First-principles data

| crystal | symmetry | system | theory | result |
|---|---|---|---|---|
| BaO7SrTa2 | Immm | (001)-oriented surface | DFT (r2SCAN) | valence band maximum below the vacuum level 4.48 eV |
| I4MgSn | Imma | - | DFT (r2SCAN) | D_calc 4.44 g/cc; energy above the lowest-energy combination of other phases 13 meV per atom; cohesive energy Ec 2.54 eV per atom |